DFT results

Crystal	Theory	Remark	Thermochemical threshold energy at 0 K [eV]
gas-phase F⁺ formation via e⁻ + BF → B + F⁺ + 2e⁻	B2GP-PLYP-D3(BJ)//ωB97X-D3(BJ)	not checked against measurements	25.09
gas-phase dissociative electron attachment e⁻ + AlH3(SMe2) → AlH2(SMe2)⁻ + H	B2GP-PLYP-D3(BJ)//ωB97X-D3(BJ)	not checked against measurements	3.11
gas-phase dissociative electron attachment e⁻ + Co(EtCp) → Co + EtCp⁻	CCSD(T)//ωB97X-D3(BJ)	not checked against measurements	1.64
the gas-phase ion-pair formation e⁻ + MoCl(OMe) → Mo(OMe)⁺ + Cl⁻ + e⁻	CCSD(T)//ωB97X-D3(BJ)	not checked against measurements	7.90
loss of Cl⁻ from MoClBr3 on gas-phase electron attachment to leave neutral MoBr3	ωB97M-V//ωB97X-D3(BJ)	not checked against measurements	-0.25
gas-phase electron-impact dissociative ionization MgH(NH2) + e⁻ → H⁺ + Mg(NH2) + 2e⁻	r2SCAN-D4//ωB97X-D3(BJ)	not checked against measurements	16.46
electron ionization of gaseous AuBr with loss of a neutral bromine atom to leave Au⁺ + 2e⁻	PBE0-D3(BJ)//ωB97X-D3(BJ)	not checked against measurements	11.88
reaction CoI(CO)2(g) + e⁻ → CoI(CO)(g) + CO⁺(g) + 2e⁻	r2SCAN-D4//ωB97X-D3(BJ)	not checked against measurements	15.16